First-principles data

Ag<sub>2</sub>MgS<sub>4</sub>Si [No. 7] | HSE06+D3 | formation energy: -0.77 eV per atom